Simulation summary

r²SCAN+SOC gives Au_{Ge}^{×} in CaAu2GaGe (space group #129) (supercell size: 30 atoms, reference: pure elements) (remark: doubtful: it includes the strain energy of another functional's geometry) a formation energy E_f of 0.41 eV.
r2SCAN gives a neutral As vacancy (next to 1 Al and 3 Ga) in Ga2AlNAs2 (space group Cm) (36-atom cell, from the pure elements) a formation energy E_f of 3.13 eV.
PBEsol predicts that Va_{Pt}^{×} (12-fold site) in Pt5InBi (space group #123) (supercell size: 28 atoms, reference: pure elements) has a formation energy E_f of 0.61 eV.
HSE06 predicts that a neutral Pt vacancy in Mo9Pt2Ag (space group P2/m) (24-atom cell, from the pure elements) (remark: doubtful: it includes the strain energy of another functional's geometry) has a formation energy E_f of 4.35 eV.
vdW-DF-cx gives Ag_{i}^{×} in Sr2Ag4In3Al (space group #115) (supercell size: 30 atoms, reference: pure elements) (remark: doubtful: it includes the strain energy of another functional's geometry) a formation energy E_f of 0.91 eV.
PBEsol gives a neutral Pd vacancy in YPdAl5 (space group P4/mmm) (28-atom cell, from the pure elements) a formation energy E_f of 3.16 eV.
HSE06 gives Va_{Pd}^{×} (site 3 of 5) in WPd12Sn3 (space group #123) (supercell size: 32 atoms, reference: pure elements) (remark: doubtful: it includes the strain energy of another functional's geometry) a formation energy E_f of 1.57 eV.
rVV10 gives Se_{W}^{×} (site 2 of 2) in NbW3S6Se2 (space group #187) (supercell size: 36 atoms, reference: pure elements) a formation energy E_f of 5.23 eV.
LDA gives Va_{Na}^{×} (site 3 of 4) in Na5InS4 (space group #11) (supercell size: 40 atoms, reference: pure elements) (remark: doubtful: it includes the strain energy of another functional's geometry) a formation energy E_f of 3.04 eV.
SevenNet-0 (machine-learned potential) predicts that a neutral O vacancy (next to 1 Sc and 1 Zr) in Ba3ScZr2O9 (space group P-3m1) (30-atom cell, from the pure elements) has a formation energy E_f of 0.45 eV.
WC predicts that Va_{Zn}^{×} (6-fold site) in LaTi2Zn9 (space group #12) (supercell size: 36 atoms, reference: pure elements) (remark: doubtful: it includes the strain energy of another functional's geometry) has a formation energy E_f of 1.87 eV.
PBEsol predicts that Va_{O}^{×} (5-fold site) in Cd2SnO4 (space group #55) (supercell size: 28 atoms, reference: pure elements) has a formation energy E_f of 3.37 eV.
mBEEF predicts that Te_{i}^{×} in K2Cd2STe2 (space group #12) (supercell size: 28 atoms, reference: pure elements) (remark: doubtful: it includes the strain energy of another functional's geometry) has a formation energy E_f of 0.95 eV.
PBEsol gives Va_{Cs}^{×} (next to 4 As, 4 Ca, 4 Cs and 2 P) in Cs2Ca2PAs (space group #99) (supercell size: 48 atoms, reference: pure elements) a formation energy E_f of 1.96 eV.
LDA gives Va_{Ag}^{×} (9-fold site) in Mg6YAg4 (space group #187) (supercell size: 33 atoms, reference: pure elements) (remark: doubtful: it includes the strain energy of another functional's geometry) a formation energy E_f of 0.79 eV.
TM predicts that Ti_{Ge}^{×} (next to 2 Ge and 8 Mo) in Ti2Mo8Ge3Si3 (space group #1) (supercell size: 32 atoms, reference: pure elements) (remark: doubtful: it includes the strain energy of another functional's geometry) has a formation energy E_f of 1.16 eV.